Within r2SCAN, CaMn₄P₁₂ [Im3̄, no. 204] is found to have an average Bader volume of Ca of 12.4 Å3, an average Bader volume of Mn of 10.3 Å3 and an average Bader volume of P of 16.6 Å3.
Within r2SCAN, AgTeO₂(NO₃) [Pbcn, no. 60] is found to have an E(VB) − E(VB−1) of 0.00 eV.